DFT results

r2SCAN molecular dynamics run on wz-ZnO(10-10) (bare, then O exchanged for 2 F, 4.5/nm²), recoil ejection of ZnF from the surface, kick along the outward normal to the group ZnF as a whole with ligands that it shared with its neighbours, which has 1 Zn-O, 4 Zn-F and 1 F-Zn bonds to the surface and whose Zn lies 0.88 Å below the highest atom, 1.34 nm² cell at 0 K (remark: not checked against measurements; may be off, as the trajectory didn't conserve energy well) finished: estimated asymptotic outward kinetic energy of ZnF2 for an initial recoil energy of 7.219 eV = 0.22 eV